[r²SCAN+rVV10] perovskite modification of KNbO3, (001) film at +2% biaxial strain, space group Amm2, pseudocubic axes a ≤ b (remark: not checked against measurements): mean Nb polar displacement along the a axis = 0.164 Å, avg. Nb polar shift ∥ b = 0.164 Å, site-averaged Nb polar displacement δ_c = 0.000 Å